strontium monofluorophosphate (SrPO3F) (P2_1/c, #14), at 600 K by r²SCAN -> frequency below which phonons contribute 50% of κL in 100 nm grains 65 1/cm, frequency below which phonons contribute 90% of κL in 100 nm grains 562 1/cm
zirconium selenite (Zr(SeO3)2) (P2_1/c, #14), at 300 K by r²SCAN -> frequency below which phonons contribute 50% of κL in 100 nm grains 58 1/cm, frequency below which phonons contribute 90% of κL in 100 nm grains 291 1/cm
strontium dodecahydro-closo-dodecaborate (SrB12H12) (P31c, #159), at 300 K by r²SCAN -> frequency below which phonons contribute 50% of κL in 100 nm grains 52 1/cm, frequency below which phonons contribute 90% of κL in 100 nm grains 90 1/cm
Ca3Ge3Mo2O12 (Ia-3d), at 600 K by r2SCAN+U -> frequency below which phonons contribute 50% of κL in 100 nm grains 82 1/cm, frequency below which phonons contribute 90% of κL in 100 nm grains 195 1/cm
CuMgP4O12 (C2/c, #15), at 300 K by r²SCAN -> frequency below which phonons contribute 90% of κL in 100 nm grains 272 1/cm
CaCu3Ti4O12 (Im-3), at 300 K by r²SCAN -> frequency below which phonons contribute 50% of κL in 100 nm grains 124 1/cm, frequency below which phonons contribute 90% of κL in 100 nm grains 300 1/cm
Th(AsO4)F (C2/m), at 300 K by r²SCAN -> frequency below which phonons contribute 90% of κL in 100 nm grains 241 1/cm
Mg4P6ON12 (I-43m, #217), at 600 K by r²SCAN -> frequency below which phonons contribute 50% of κL in 100 nm grains 126 1/cm, frequency below which phonons contribute 90% of κL in 100 nm grains 377 1/cm
calcium gallium germanium garnet (Ca3Ga2Ge3O12) (Ia-3d, #230), at 300 K by r²SCAN -> frequency below which phonons contribute 50% of κL in 100 nm grains 91 1/cm, frequency below which phonons contribute 90% of κL in 100 nm grains 210 1/cm
NaAlSi3O8 (P-1), at 300 K by r²SCAN -> frequency below which phonons contribute 50% of κL in 100 nm grains 159 1/cm
samarium oxide (Sm2O3) (Ia-3, #206), at 300 K by r²SCAN -> frequency below which phonons contribute 50% of κL in 100 nm grains 65 1/cm, frequency below which phonons contribute 90% of κL in 100 nm grains 140 1/cm
P2O5 (Fdd2), at 300 K by r²SCAN -> frequency below which phonons contribute 50% of κL in 100 nm grains 157 1/cm, frequency below which phonons contribute 90% of κL in 100 nm grains 436 1/cm